DFT-PBEsol predicts that a neutral F vacancy (site 1 of 2) in tetragonal Li2CrF6 (#136) (36-atom simulation cell) has a mean outward shift of the defect site's first shell of neighbours of 0.247 Å and a largest shift of a host atom of 0.358 Å.

HSE06+D3(BJ) predicts that a 2D sheet of triclinic CuS2C2O6F6 (#2) (N = 2 layers) has a calculated band gap of 3.9 eV.

DFT-PBEsol predicts that substitutional Cu on the Fe site (site 2 of 2) in rhombohedral Mn3Fe4 (#146) (1 of 20 replaced) (remark: doubtful: the cells may differ in a second way, such as a distortion that only some of them made, so their differences needn't come from the stated change) has a substitution energy of 0.5 eV.

hybrid DFT (HSE06) predicts that a neutral Pb vacancy (next to 2 S, 3 Se and 1 Te) in monoclinic Pb5SSe3Te (#8) (30-atom simulation cell) has a calculated widest gap near the Fermi level of 1.153 eV and a calculated gap between filled and empty levels of 0.000 eV.